Relaxed structures from a DFT study of these cases:
- an O vacancy with 2 N in place of 2 O beside it near the interface of amorphous Al2O3 on amorphous SiO2
- an O vacancy near the interface of amorphous Al2O3 on amorphous SiO2

They can include metastable forms and reference structures, such as a clean host or a free molecule. Learned potentials proposed many of the starting structures, and made any amorphous part.

A periodic cell (Al52N2O145Si35), relaxed in r2SCAN:
234
Lattice="11 0 0 0 11 0 0 0 24.3453" pbc="T T T"
Al 2.307 8.43 0.039
Al 5.343 0.997 0.109
Al 2.421 2.86 0.104
O 2.818 6.306 0.227
Si 7.036 7.381 0.279
O 4.109 8.719 0.314
O 0.943 1.931 0.355
O 4.013 2.118 0.469
Si 8.814 5.126 0.49
Al 5.917 4.782 0.626
O 2.299 10.305 0.569
Al 0.772 0.194 0.756
Al 10.422 2.778 0.894
O 9.377 1.477 1.235
O 7.566 4.324 1.212
O 5.971 6.513 1.204
Al 9.758 7.728 1.252
O 7.998 8.283 1.267
Al 3.761 10.023 1.576
O 5.104 0.16 1.703
O 2.538 3.63 1.726
O 9.458 6.018 1.721
O 1.746 7.985 1.661
Al 2.283 6.316 1.947
O 5.337 4.06 2.098
Al 4.077 2.897 2.16
O 10.79 3.51 2.456
O 0.522 10.815 2.498
Al 8.434 1.232 2.634
O 10.401 8.487 2.639
O 7.432 10.786 2.844
O 1.08 5.504 2.921
Al 5.333 6.745 2.943
Al 7.312 9.037 2.878
Al 1.151 9.143 2.876
O 5.683 8.437 2.956
O 6.995 2.23 3.114
Al 1.43 3.662 3.148
Al 7.04 4.076 3.07
Al 10.203 5.113 3.094
O 2.975 9.822 3.128
O 3.582 6.423 3.209
Al 5.847 0.811 3.269
O 4.311 1.896 3.585
O 8.652 4.364 3.798
Al 0.227 0.812 3.93
O 1.526 1.973 3.879
O 9.523 1.335 4.034
O 6.233 5.567 3.955
O 8.236 8.232 4.104
O 2.721 4.015 4.337
Al 10.098 7.928 4.369
O 10.15 6.178 4.495
O 0.928 8.447 4.484
Al 3.763 10.187 4.635
O 5.442 10.718 4.652
Al 2.981 5.669 4.793
Al 3.042 2.26 4.912
O 0.193 10.828 5.438
O 2.911 0.446 5.537
Al 9.364 2.273 5.538
Al 9.082 5.1 5.523
O 10.784 3.296 5.588
O 3.476 8.716 5.594
Al 6.141 5.83 5.812
O 4.326 5.583 5.874
Al 7.859 8.088 5.868
Al 1.776 8.222 5.948
O 7.879 6.278 6.029
O 1.924 6.49 6.141
O 9.748 8.466 6.076
O 8.336 3.524 6.211
O 7.791 9.909 6.225
Al 6.358 10.932 6.194
O 6.007 7.628 6.349
Al 1.542 0.056 6.548
O 6.453 1.581 6.461
Al 9.599 10.254 6.464
O 3.355 2.883 6.562
O 9.455 1.051 6.803
Al 4.605 8.475 6.899
O 6.056 4.438 7.026
O 10.109 5.395 7.046
Al 10.862 3.833 7.237
Al 4.308 4.323 7.249
Al 7.027 2.981 7.256
O 1.627 9.415 7.318
O 5.317 10.014 7.331
O 1.243 1.31 7.724
O 1.478 4.172 7.793
Al 1.808 5.888 7.856
Al 2.469 2.707 8.19
O 10.112 10.243 8.242
Al 10.492 1.097 8.341
O 3.515 5.736 8.4
Al 9.812 6.426 8.417
O 10.128 2.863 8.543
O 3.701 8.253 8.489
O 4.16 3.279 8.771
O 8.569 7.752 8.827
N 0.589 6.77 8.905
O 7.346 2.699 8.979
Al 2.168 9.105 9.004
Al 5.943 9.952 8.962
O 7.509 10.632 9.103
O 8.653 5.264 9.316
Al 8.892 9.51 9.298
Al 4.509 6.825 9.4
O 5.18 0.362 9.708
Al 8.91 3.426 9.731
O 5.806 5.593 9.736
Al 7.423 6.47 9.684
O 5.945 8.282 9.711
O 2.427 10.702 9.828
O 1.839 2.667 9.904
O 10.945 0.798 10.225
Al 6.885 1.232 10.177
Al 4.798 3.952 10.244
O 8.629 1.688 10.712
Al 0.634 6.942 10.687
O 1.963 8.22 10.658
Al 1.578 1.179 10.775
Al 3.933 10.907 10.789
O 9.237 10.003 10.942
O 10.191 4.058 11.026
O 5.867 2.739 11.124
Si 9.644 0.511 11.216
O 4.287 7.051 11.226
Al 1.64 3.851 11.251
O 10.173 7.569 11.294
O 7.528 7.131 11.369
N 3.445 4.163 11.482
Al 5.887 8.034 11.529
O 6.667 0.179 11.72
O 4.131 9.412 11.661
Si 3.172 8.127 11.77
O 3.046 0.923 11.914
O 1.211 5.682 11.939
O 7.832 4.058 11.987
O 1.034 2.447 12.288
Si 8.947 7.289 12.269
Si 9.377 4.381 12.393
Si 6.533 3.275 12.535
O 10.106 0.798 12.744
O 9.286 5.873 12.979
Si 3.859 4.099 13.096
O 2.466 7.667 13.134
O 5.488 4.297 13.245
O 6.045 8.432 13.167
Si 6.482 0.501 13.272
Si 10.84 2.104 13.377
Si 1.804 6.194 13.448
O 8.676 8.4 13.386
Si 3.47 1.109 13.523
O 6.936 2.06 13.515
O 9.913 3.409 13.561
O 4.902 0.418 13.685
O 3.518 2.676 13.861
O 2.955 5.185 13.941
Si 7.28 8.861 14.092
O 7.282 10.484 14.255
O 2.396 0.276 14.392
O 0.636 6.348 14.534
O 0.324 1.735 14.855
Si 1.294 0.638 15.535
O 7.182 8.071 15.475
Si 0.034 6.503 16.048
O 0.475 10.356 16.033
O 9.781 5.516 16.345
O 10.515 8.014 16.302
O 2.041 1.29 16.78
Si 6.905 7.948 17.047
O 1.218 6.147 17.073
Si 10.802 9.373 17.132
O 5.455 7.285 17.307
O 8.211 1.245 17.577
O 7.875 6.806 17.65
O 7.039 9.487 17.603
O 1.666 3.657 17.711
Si 8.904 5.569 17.727
O 9.499 10.023 17.809
O 8.251 4.068 17.909
O 3.152 8.165 17.866
Si 1.933 2.137 18.134
Si 8.058 10.672 18.123
Si 1.899 5.183 18.17
O 3.476 5.573 18.162
Si 4.221 7.018 18.284
O 0.745 9.048 18.391
Si 8.067 2.579 18.558
O 3.341 1.995 18.921
O 9.862 6.044 18.943
Si 2.243 8.957 18.933
O 0.802 1.5 19.135
O 2.841 10.429 19.096
O 6.576 2.354 19.19
O 1.213 5.322 19.64
O 7.519 10.927 19.65
O 9.128 2.46 19.798
Si 3.428 0.693 19.891
O 4.647 7.174 19.852
O 4.958 0.39 20.181
Si 6.427 1.039 20.154
Si 10.755 5.727 20.259
O 2.308 8.138 20.327
Si 0.832 1.249 20.761
O 9.844 4.657 21.049
O 2.406 0.978 21.146
Si 3.609 7.505 21.067
Si 9.707 3.083 21.192
O 10.873 0.072 21.285
O 0.006 6.816 21.388
O 0.227 2.57 21.459
O 6.631 1.519 21.653
O 3.306 6.207 21.96
O 4.274 8.643 22.001
O 9.845 8.914 22.118
O 8.755 2.71 22.441
Si 10.006 10.456 22.535
Si 10.953 7.838 22.627
O 8.548 0.129 22.715
Si 7.728 1.514 22.826
O 1.456 8.355 22.915
O 2.436 4.043 23.228
Si 3.369 5.344 23.329
Si 5.011 9.143 23.322
O 5.147 10.713 23.334
O 6.391 8.307 23.508
O 4.903 4.884 23.618
O 7.929 6.192 23.933
O 10.738 10.483 23.955
O 10.422 7.335 24.074
O 6.869 1.76 24.172
O 9.917 4.153 24.279

A periodic cell (Al52N2O145Si35, charge +1, net moment 1 μB), relaxed in r2SCAN:
234
Lattice="11 0 0 0 11 0 0 0 24.3453" pbc="T T T"
Al 2.131 8.85 0.022
Al 5.436 1.046 0.11
Al 2.453 2.814 0.113
O 0.9 1.995 0.266
Si 7.008 7.432 0.321
O 3.953 8.921 0.285
O 3.007 6.064 0.408
O 4.088 2.141 0.468
Si 8.784 5.19 0.498
Al 5.889 4.818 0.641
O 2.148 10.558 0.649
Al 0.454 0.355 0.852
Al 10.466 2.877 0.872
O 7.549 4.379 1.227
O 5.95 6.543 1.235
Al 9.791 7.746 1.206
O 9.635 1.39 1.276
O 8.03 8.311 1.279
O 1.757 8.072 1.586
Al 3.675 10.239 1.559
O 5.13 0.229 1.728
O 9.459 6.052 1.736
O 2.513 3.44 1.808
Al 2.32 6.414 1.953
O 5.32 4.08 2.114
Al 4.111 2.86 2.18
O 10.804 3.552 2.469
Al 8.497 1.258 2.599
O 10.44 8.481 2.608
O 0.466 10.856 2.589
O 7.503 10.819 2.842
O 1.132 5.533 2.926
Al 7.399 9.068 2.881
Al 1.158 9.2 2.851
O 7.044 2.261 3.017
Al 5.335 6.771 2.972
O 5.816 8.414 3.046
Al 7.031 4.107 3.055
Al 10.226 5.152 3.091
O 2.963 9.91 3.131
Al 1.452 3.69 3.203
Al 5.903 0.85 3.298
O 3.58 6.514 3.279
O 4.336 1.931 3.669
O 8.642 4.409 3.806
Al 0.203 0.857 3.989
O 9.529 1.444 4.042
O 6.181 5.55 3.989
O 1.472 2.043 4.071
O 8.372 8.348 4.152
Al 10.153 7.95 4.349
O 2.742 4.045 4.435
O 10.178 6.214 4.508
O 0.92 8.522 4.478
Al 3.777 10.241 4.643
O 5.466 10.682 4.597
Al 3.001 5.718 4.822
Al 3.059 2.314 5.011
Al 9.345 2.378 5.527
Al 9.076 5.153 5.497
O 0.121 10.848 5.469
O 2.933 0.507 5.601
O 10.669 3.558 5.632
O 3.527 8.762 5.578
Al 6.099 5.868 5.822
Al 7.749 8.099 5.82
Al 1.854 8.292 5.896
O 6.588 1.596 5.99
O 4.295 5.649 5.987
O 7.839 6.313 5.957
O 1.892 6.547 6.092
Al 6.413 10.915 6.103
O 7.86 9.903 6.18
O 8.35 3.619 6.284
O 5.992 7.687 6.296
O 9.813 8.358 6.27
Al 1.515 0.082 6.549
Al 9.593 10.318 6.486
O 9.412 1.134 6.792
O 3.315 2.978 6.815
Al 6.953 2.901 7.016
O 6.036 4.422 7.043
Al 4.606 8.527 6.972
O 9.971 5.642 7.175
O 1.543 9.455 7.218
Al 10.619 4.049 7.306
O 5.408 10.083 7.277
Al 4.271 4.472 7.416
O 1.106 1.362 7.681
Al 10.064 7.292 7.746
Al 1.741 6.034 7.812
O 1.244 4.333 7.891
Al 2.116 2.794 8.135
Al 10.384 1.129 8.342
O 10.007 10.279 8.26
O 3.314 5.775 8.491
O 3.699 8.519 8.456
O 10.076 2.923 8.567
O 6.96 2.485 8.723
N 0.696 7.277 8.713
O 8.646 7.782 8.779
Al 2.057 8.95 8.909
Al 5.889 9.956 8.964
O 7.44 10.765 9.035
O 4.526 3.795 9.106
Al 8.732 9.582 9.332
Al 6.293 3.97 9.49
O 8.068 4.8 9.537
Al 7.479 6.583 9.645
O 5.893 5.743 9.729
O 5.089 0.331 9.75
O 6.28 8.445 9.781
O 2.239 10.646 9.759
O 1.826 2.692 9.893
Al 9.089 3.433 9.906
Al 4.153 5.405 10.024
Al 6.773 1.208 10.133
O 10.852 0.899 10.215
O 8.579 1.812 10.567
Al 0.592 7.099 10.575
Al 1.539 1.126 10.701
O 1.988 8.188 10.683
Al 3.775 10.732 10.663
O 9.156 10.101 10.939
O 6.152 2.875 11.025
O 10.297 4.119 11.126
Si 9.532 0.614 11.197
Al 1.294 3.86 11.229
O 10.142 7.668 11.225
O 4.289 6.859 11.283
N 3.17 4.351 11.384
O 7.598 7.041 11.382
Al 5.874 7.931 11.422
O 4.166 9.29 11.55
O 6.787 0.287 11.705
Si 3.216 8.011 11.729
O 2.967 0.802 11.821
O 1.149 5.778 11.861
O 1.005 2.38 12.262
O 7.952 4.074 12.326
Si 8.966 7.357 12.261
Si 6.558 3.308 12.544
Si 9.474 4.48 12.572
O 9.899 0.977 12.728
Si 3.799 4.079 13.003
O 9.447 5.997 13.014
O 5.398 4.334 13.069
O 2.501 7.66 13.134
O 6.056 8.386 13.063
Si 6.453 0.508 13.242
Si 3.434 1.016 13.401
Si 10.847 2.103 13.412
Si 1.76 6.236 13.4
O 8.665 8.453 13.38
O 4.858 0.333 13.545
O 6.766 2.089 13.573
O 3.499 2.616 13.621
O 10.164 3.545 13.673
O 2.877 5.136 13.817
Si 7.223 8.851 14.049
O 7.21 10.476 14.232
O 2.392 0.241 14.344
O 0.654 6.354 14.534
O 0.305 1.614 14.85
O 7.091 8.059 15.434
Si 1.324 0.557 15.531
O 0.54 10.265 16.041
Si 0.085 6.448 16.069
O 9.835 5.451 16.336
O 10.566 7.947 16.37
O 2.087 1.243 16.746
O 1.29 6.039 17.043
Si 6.92 7.916 17.026
Si 10.851 9.323 17.169
O 5.496 7.239 17.377
O 8.243 1.208 17.562
O 7.931 6.777 17.568
O 7.092 9.45 17.588
Si 8.937 5.529 17.705
O 1.685 3.564 17.756
O 9.549 9.999 17.817
O 8.279 4.032 17.89
O 3.152 8.037 17.895
Si 1.974 2.036 18.138
Si 8.101 10.638 18.118
Si 1.95 5.098 18.175
O 3.533 5.47 18.181
Si 4.253 6.928 18.333
O 0.793 9.039 18.437
Si 8.109 2.543 18.543
O 3.387 1.907 18.915
O 9.882 6.002 18.936
Si 2.296 8.892 18.955
O 0.862 1.332 19.118
O 2.98 10.332 19.072
O 6.626 2.324 19.192
O 1.248 5.287 19.629
O 7.572 10.898 19.65
O 9.186 2.419 19.771
Si 3.501 0.61 19.889
O 4.647 7.094 19.909
O 5.029 0.366 20.229
Si 6.492 1.018 20.165
Si 10.788 5.678 20.242
O 2.329 8.107 20.368
Si 0.899 1.163 20.759
O 9.889 4.605 21.047
O 2.463 0.858 21.139
Si 3.627 7.487 21.122
Si 9.804 3.023 21.154
O 10.921 0.053 21.394
O 0.345 2.551 21.357
O 0.053 6.764 21.374
O 6.727 1.525 21.658
O 4.297 8.685 21.988
O 3.315 6.242 22.081
O 9.855 8.85 22.103
O 8.934 2.581 22.445
Si 10.974 7.781 22.603
Si 10.02 10.373 22.574
O 8.56 0.034 22.758
Si 7.822 1.465 22.823
O 1.45 8.38 22.9
O 2.514 3.986 23.231
Si 4.956 9.225 23.329
O 5.152 10.793 23.325
Si 3.448 5.287 23.385
O 5.011 4.836 23.548
O 6.314 8.385 23.616
O 7.908 6.264 23.954
O 10.707 10.326 24.039
O 10.455 7.266 24.053
O 7.011 1.725 24.203
O 9.857 4.193 24.274

A periodic cell (Al52N2O145Si35, charge +1, net moment 1 μB), relaxed in r2SCAN:
234
Lattice="11 0 0 0 11 0 0 0 24.3453" pbc="T T T"
Al 2.347 8.425 0.033
Al 5.348 0.997 0.116
Al 2.462 2.885 0.131
O 2.855 6.299 0.223
Si 7.082 7.386 0.239
O 4.154 8.692 0.319
O 1.001 1.94 0.379
O 4.041 2.136 0.491
Si 8.879 5.144 0.459
Al 5.976 4.779 0.585
O 2.359 10.286 0.581
Al 0.845 0.196 0.742
Al 10.479 2.799 0.885
O 9.408 1.518 1.201
O 7.628 4.336 1.175
O 6.025 6.511 1.171
Al 9.795 7.754 1.222
O 8.035 8.298 1.229
Al 3.825 9.984 1.598
O 5.119 0.177 1.716
O 9.521 6.038 1.695
O 1.782 7.973 1.657
O 2.592 3.674 1.761
Al 2.327 6.305 1.934
O 5.4 4.071 2.07
Al 4.131 2.918 2.166
O 10.862 3.548 2.446
O 0.577 10.827 2.483
Al 8.468 1.244 2.588
O 10.432 8.521 2.607
Al 7.331 9.059 2.822
O 7.464 10.806 2.812
Al 5.363 6.764 2.891
O 5.695 8.465 2.882
Al 1.195 9.151 2.852
Al 7.084 4.095 3.021
O 1.165 5.527 3.01
O 7.046 2.249 3.113
Al 10.263 5.148 3.069
O 3.006 9.825 3.144
Al 1.483 3.667 3.187
O 3.623 6.432 3.191
Al 5.884 0.832 3.257
O 4.365 1.948 3.616
O 8.693 4.419 3.738
Al 0.291 0.818 3.905
O 1.594 1.974 3.89
O 6.243 5.589 3.935
O 9.585 1.341 3.975
O 8.248 8.249 4.053
Al 10.112 7.973 4.326
O 2.748 4.027 4.423
O 10.173 6.225 4.467
O 0.939 8.476 4.465
O 5.466 10.732 4.619
Al 3.787 10.203 4.652
Al 2.934 5.725 4.756
Al 3.098 2.278 4.951
Al 9.429 2.304 5.442
Al 9.069 5.18 5.444
O 0.227 10.861 5.439
O 2.956 0.475 5.582
O 10.861 3.288 5.556
O 3.45 8.736 5.612
Al 6.118 5.923 5.753
Al 7.863 8.14 5.811
O 4.28 5.705 5.882
Al 1.749 8.251 5.947
O 7.867 6.319 6.01
O 9.762 8.505 6.035
O 8.37 3.565 6.061
O 7.836 9.968 6.147
O 1.871 6.517 6.159
O 6.016 7.705 6.234
Al 6.393 10.959 6.153
O 6.432 1.622 6.398
Al 9.614 10.297 6.407
Al 1.565 0.068 6.56
O 9.457 1.117 6.747
O 3.41 2.909 6.666
Al 4.619 8.502 6.889
Al 7.044 3.061 7.014
O 6.01 4.489 6.974
O 10.058 5.388 7.01
Al 10.848 3.852 7.184
Al 4.246 4.465 7.217
O 5.391 10.046 7.242
O 1.591 9.416 7.344
O 1.241 1.329 7.738
O 1.451 4.178 7.796
Al 1.716 5.916 7.859
Al 2.427 2.735 8.203
O 10.03 10.303 8.206
Al 10.458 1.121 8.299
Al 9.737 6.406 8.392
O 10.104 2.902 8.518
O 3.399 5.815 8.461
O 3.912 8.661 8.548
O 7.315 2.994 8.795
O 8.563 7.753 8.772
O 4.232 3.524 8.908
N 0.475 6.669 8.935
Al 5.709 9.691 8.939
Al 2.293 9.168 8.977
O 7.334 10.471 9.105
Al 8.814 9.491 9.214
O 8.605 5.32 9.371
Al 5.857 3.562 9.551
Al 8.895 3.507 9.661
Al 7.328 6.612 9.693
O 5.131 0.18 9.801
O 6.149 8.149 9.801
O 1.851 2.677 9.937
O 5.901 5.319 9.874
O 2.359 10.715 9.884
Al 4.105 5.449 10.045
O 10.916 0.859 10.193
Al 6.835 0.741 10.332
O 8.507 1.574 10.509
O 1.981 8.153 10.56
Al 0.559 6.994 10.67
Al 1.559 1.163 10.784
O 9.22 9.982 10.848
Al 3.857 10.777 10.849
O 5.959 2.469 10.989
O 10.257 4.015 11.034
Si 9.599 0.491 11.115
Al 1.206 3.853 11.19
O 4.249 6.828 11.299
N 3.139 4.334 11.36
O 10.142 7.588 11.377
O 7.506 7.005 11.457
Al 5.849 7.922 11.548
O 4.147 9.243 11.617
Si 3.153 7.984 11.695
O 3.012 0.847 11.946
O 7.859 3.916 11.858
O 1.102 5.694 11.942
O 6.683 10.933 11.884
O 0.961 2.38 12.284
Si 8.905 7.25 12.313
Si 6.534 3.127 12.391
Si 9.349 4.336 12.393
O 9.952 0.798 12.666
O 5.417 4.184 12.931
Si 3.79 4.072 12.981
O 9.254 5.805 12.988
O 2.373 7.663 13.068
O 6.001 8.341 13.2
Si 6.449 0.402 13.39
Si 10.752 2.02 13.366
Si 1.733 6.202 13.431
O 8.631 8.365 13.425
Si 3.419 1.069 13.541
O 6.898 1.992 13.47
O 9.865 3.355 13.549
O 4.856 0.413 13.742
O 3.445 2.673 13.714
O 2.97 5.21 13.797
Si 7.222 8.77 14.144
O 2.352 0.277 14.43
O 7.195 10.395 14.404
O 0.63 6.289 14.57
O 0.212 1.618 14.832
O 7.17 7.95 15.505
Si 1.228 0.596 15.568
Si 0.018 6.466 16.092
O 0.463 10.292 16.064
O 10.48 7.972 16.317
O 9.775 5.465 16.368
O 1.957 1.311 16.779
O 1.218 6.147 17.103
Si 6.907 7.891 17.084
Si 10.781 9.316 17.169
O 5.454 7.239 17.323
O 8.212 1.204 17.611
O 7.046 9.441 17.602
O 1.669 3.665 17.706
O 7.875 6.758 17.7
Si 8.902 5.519 17.759
O 8.247 4.023 17.93
O 3.171 8.169 17.882
O 9.495 9.984 17.852
Si 1.91 2.147 18.148
Si 1.901 5.179 18.2
O 3.474 5.568 18.188
Si 8.049 10.63 18.151
Si 4.223 7.009 18.309
O 0.738 8.979 18.409
Si 8.064 2.539 18.595
O 3.334 1.975 18.895
O 9.884 6 18.949
Si 2.241 8.942 18.947
O 2.788 10.434 19.104
O 0.783 1.541 19.162
O 6.572 2.315 19.219
O 1.225 5.294 19.672
O 7.495 10.877 19.671
O 9.122 2.444 19.838
Si 3.411 0.689 19.89
O 4.668 7.175 19.867
O 4.936 0.368 20.186
Si 6.413 0.999 20.181
Si 10.766 5.713 20.278
O 2.322 8.124 20.337
Si 0.829 1.264 20.784
O 9.85 4.658 21.079
Si 3.627 7.505 21.077
O 2.408 1.006 21.15
Si 9.692 3.086 21.228
O 10.895 0.057 21.28
O 0.019 6.83 21.375
O 0.202 2.555 21.518
O 6.627 1.466 21.682
O 3.324 6.201 21.958
O 4.283 8.648 22.008
O 9.863 8.921 22.141
O 8.711 2.749 22.463
Si 10.037 10.464 22.546
Si 10.987 7.846 22.619
O 8.59 0.153 22.74
Si 7.732 1.514 22.849
O 1.491 8.36 22.909
O 2.463 4.042 23.237
Si 3.403 5.338 23.322
Si 5.037 9.138 23.32
O 5.158 10.709 23.35
O 6.425 8.309 23.475
O 4.938 4.878 23.597
O 7.985 6.203 23.901
O 10.791 10.496 23.957
O 10.473 7.326 24.063
O 6.876 1.757 24.197
O 9.993 4.173 24.262

A periodic cell (Al52N2O145Si35, charge +2), relaxed in r2SCAN:
234
Lattice="11 0 0 0 11 0 0 0 24.3453" pbc="T T T"
Al 2.361 8.395 0.031
Al 5.336 0.999 0.112
Al 2.449 2.888 0.119
O 2.843 6.316 0.207
Si 7.066 7.384 0.237
O 4.163 8.687 0.331
O 0.994 1.936 0.386
Si 8.856 5.138 0.446
O 4.025 2.136 0.483
Al 5.96 4.78 0.572
O 2.362 10.275 0.576
Al 0.862 0.187 0.741
Al 10.469 2.79 0.868
O 9.387 1.521 1.209
O 7.611 4.329 1.171
O 6.008 6.509 1.171
Al 9.775 7.755 1.221
O 8.018 8.293 1.234
Al 3.822 9.982 1.597
O 5.111 0.184 1.718
O 9.501 6.035 1.679
O 1.778 7.963 1.657
O 2.576 3.678 1.757
Al 2.316 6.294 1.924
O 5.383 4.071 2.062
Al 4.117 2.915 2.152
O 10.832 3.533 2.442
O 0.573 10.816 2.479
Al 8.454 1.236 2.602
O 10.43 8.508 2.607
Al 7.319 9.052 2.83
O 7.452 10.8 2.821
Al 5.348 6.757 2.891
O 5.686 8.454 2.902
Al 1.196 9.14 2.852
Al 7.055 4.09 3.008
Al 10.254 5.15 3.04
O 1.116 5.514 2.956
O 7.039 2.252 3.118
O 3.001 9.817 3.143
Al 1.463 3.66 3.18
O 3.603 6.415 3.197
Al 5.87 0.834 3.261
O 4.351 1.956 3.609
O 8.678 4.441 3.725
Al 0.283 0.8 3.903
O 1.574 1.973 3.883
O 6.235 5.578 3.934
O 9.58 1.334 3.98
O 8.251 8.24 4.056
Al 10.109 7.976 4.327
O 2.711 4.036 4.423
O 10.16 6.213 4.456
O 0.938 8.459 4.47
O 5.457 10.732 4.619
Al 3.783 10.193 4.652
Al 2.952 5.721 4.781
Al 3.083 2.27 4.933
O 0.222 10.848 5.44
Al 9.425 2.275 5.462
Al 9.08 5.151 5.463
O 2.944 0.469 5.571
O 10.832 3.301 5.554
O 3.454 8.725 5.613
Al 6.127 5.91 5.761
Al 7.864 8.126 5.818
O 4.29 5.697 5.897
O 8.356 3.544 6.042
O 7.878 6.302 6.001
Al 1.755 8.248 5.955
O 9.764 8.488 6.038
O 7.841 9.957 6.142
Al 6.397 10.947 6.149
O 1.879 6.512 6.174
O 6.027 7.692 6.237
O 6.444 1.613 6.379
Al 9.614 10.28 6.424
Al 1.56 0.063 6.563
O 3.393 2.914 6.631
O 9.464 1.099 6.765
Al 4.63 8.495 6.889
Al 7.042 3.047 7.026
O 6.018 4.479 6.975
O 10.058 5.372 7.019
Al 10.852 3.833 7.2
Al 4.257 4.445 7.227
O 5.398 10.039 7.241
O 1.595 9.411 7.354
O 1.244 1.326 7.737
O 1.463 4.158 7.783
Al 1.74 5.889 7.867
Al 2.453 2.716 8.214
O 10.038 10.283 8.216
Al 10.466 1.107 8.326
Al 9.712 6.374 8.41
O 10.094 2.891 8.526
O 3.414 5.763 8.487
O 3.919 8.643 8.54
O 7.296 2.974 8.804
O 4.228 3.404 8.843
O 8.563 7.738 8.777
Al 5.721 9.692 8.942
N 0.467 6.583 8.963
Al 2.328 9.206 8.984
O 7.347 10.464 9.106
Al 8.819 9.476 9.231
O 8.581 5.299 9.371
Al 5.822 3.53 9.559
Al 8.879 3.48 9.691
Al 7.309 6.594 9.704
O 5.145 0.183 9.793
O 6.149 8.146 9.803
O 1.842 2.677 9.937
O 5.868 5.291 9.87
O 2.385 10.742 9.887
Al 4.095 5.492 10.108
O 10.929 0.844 10.202
Al 6.846 0.744 10.332
O 8.523 1.57 10.503
O 1.977 8.152 10.535
Al 0.561 6.981 10.696
Al 1.565 1.174 10.813
O 9.224 9.979 10.859
Al 3.88 10.815 10.865
O 5.961 2.456 10.996
O 10.271 4.023 11.032
Si 9.608 0.486 11.127
Al 1.234 3.863 11.202
N 3.148 4.348 11.345
O 4.256 6.866 11.316
O 10.121 7.576 11.349
O 7.491 6.997 11.462
Al 5.855 7.947 11.56
O 4.139 9.269 11.614
Si 3.144 8.014 11.695
O 7.875 3.907 11.826
O 6.69 10.942 11.885
O 3.015 0.861 11.963
O 1.095 5.705 11.957
O 0.965 2.385 12.289
Si 8.895 7.248 12.312
Si 6.54 3.14 12.386
Si 9.358 4.338 12.387
O 9.959 0.801 12.673
Si 3.796 4.099 12.95
O 5.429 4.209 12.906
O 9.25 5.805 12.985
O 2.354 7.687 13.057
O 6.006 8.375 13.204
Si 6.463 0.422 13.392
Si 10.756 2.027 13.375
Si 1.741 6.218 13.442
O 8.635 8.374 13.412
O 6.915 2.01 13.466
O 9.865 3.359 13.547
Si 3.433 1.101 13.557
O 4.87 0.437 13.741
O 3.46 2.706 13.707
O 2.985 5.234 13.796
Si 7.236 8.793 14.145
O 7.217 10.417 14.403
O 2.375 0.315 14.458
O 0.63 6.307 14.573
O 0.212 1.626 14.84
O 7.188 7.968 15.502
Si 1.233 0.614 15.584
Si 0.007 6.488 16.09
O 0.481 10.295 16.064
O 10.457 7.991 16.31
O 9.77 5.479 16.365
O 1.929 1.331 16.811
O 1.209 6.186 17.105
Si 6.912 7.914 17.079
Si 10.778 9.33 17.165
O 5.453 7.276 17.313
O 8.201 1.229 17.614
O 7.052 9.463 17.596
O 1.677 3.704 17.704
O 7.871 6.777 17.703
Si 8.89 5.534 17.75
O 9.502 10.021 17.848
O 8.227 4.041 17.926
O 3.183 8.226 17.895
Si 8.05 10.651 18.147
Si 1.903 2.19 18.163
Si 1.906 5.219 18.192
O 3.475 5.615 18.177
Si 4.227 7.053 18.303
O 0.723 8.971 18.409
Si 8.047 2.562 18.593
O 3.327 2.002 18.908
O 9.873 5.997 18.948
Si 2.223 8.967 18.957
O 2.723 10.473 19.142
O 0.771 1.622 19.198
O 6.559 2.328 19.228
O 1.237 5.335 19.669
O 7.491 10.893 19.67
O 9.103 2.477 19.844
Si 3.394 0.718 19.902
O 4.671 7.201 19.866
O 4.919 0.365 20.173
Si 6.395 1.001 20.17
Si 10.773 5.737 20.264
O 2.313 8.137 20.341
Si 0.826 1.289 20.803
O 9.895 4.675 21.094
Si 3.621 7.513 21.067
O 2.407 1.061 21.175
Si 9.662 3.114 21.236
O 10.928 0.034 21.269
O 10.994 6.875 21.353
O 0.133 2.515 21.594
O 6.591 1.459 21.681
O 3.307 6.206 21.945
O 4.258 8.645 22.027
O 9.835 8.949 22.162
O 8.624 2.836 22.446
Si 10.043 10.5 22.536
Si 10.966 7.861 22.613
O 8.622 0.235 22.717
Si 7.704 1.557 22.834
O 1.462 8.377 22.928
O 2.435 4.055 23.235
Si 3.386 5.343 23.304
Si 5.032 9.137 23.323
O 5.154 10.707 23.354
O 6.423 8.312 23.47
O 4.916 4.876 23.591
O 7.959 6.194 23.894
O 10.429 7.333 24.047
O 10.778 10.519 23.96
O 6.863 1.769 24.197
O 9.977 4.166 24.257
